Computed values

Formula  Symmetry  Functional  Result
MnFe(PO4)2  P21/m  r2SCAN+U  volume per atom 11.4 Å3/atom
Ba2IrGe  R3m  r2SCAN+rVV10  mean Bader charge on barium atoms 0.84 e; mean Bader charge on iridium atoms -1.39 e; mean Bader charge on germanium atoms -0.29 e
Rb3K2IrO6  C2/m  r2SCAN meta-GGA  iridium 5d density of states at the Fermi energy per eV per iridium atom 2.37; oxygen 2p density of states at the Fermi energy per eV per oxygen atom 0.73
Ba2AgTaO6  Fm-3m  r2SCAN meta-GGA  incompressibility 138 GPa